DFT results

ωB97M-V/SMD//B3LYP-D4 with no outer waters predicts that [In(C3H2O4)2(H2O)2]- in aqueous media (octahedral, singlet, ligand bound by 4 carboxyl O; ligand, in any protonation state: malonate) (remark: a structure keeps a stray imaginary mode) has an E(HOMO) of -9.954 eV, an E_LUMO (possibly a diffuse state) of 0.391 eV, a continuum solvation free energy ΔG_solv of -405.0 kJ/mol and a molecular dipole moment referenced to the center of mass of 16.89 D.
PBEsol on r2SCAN geometries predicts that the neutral V_C defect in WC (tungsten carbide) (space group P-6m2) (remark: not checked against measurements) has a formation energy referenced to diamond of 2.65 eV.
GGA-PBEsol predicts that the band of the antisymmetric C-H stretch of CH3 bonded to O (5 modes per cell) at the reacting site after the step O-H* + Hf(OMe)4 → O-Hf(OMe)3* + MeOH on hydroxylated α-Al2O3(0001), with 15.3 bridging OH per nm² (1.4 nm² cell) (remark: not checked against measurements; the product may have lower forms; rough, from few k-points) has an integrated IR absorption intensity per cell, summed over both in-plane polarisations of 170 km/mol.
r²SCAN predicts that the Cl_As defect in GaAs (gallium arsenide) (charge state +2) has a Bader charge of one Ga atom 2.7 Å from the defect center of 0.73 e, a ⟨q_Bader⟩ over 3 Ga atoms at 2.8 Å from the defect centre of 0.71 e, a ⟨q_Bader⟩ over 9 As atoms at 4.0 Å from the defect centre of -0.65 e and a ⟨q_Bader⟩ over 3 As atoms at 4.1 Å from the defect centre of -0.65 e.